DFT results

tetragonal W4Mo5 in No. 139, (1 1 0) face, 6.7 Å thin film by SOGGA -> electron work function 4.8 eV
tetragonal FrCdP in No. 129 by PET-MAD-S 1.6+D3(BJ) (machine-learned potential) -> V/N 31 A^3/atom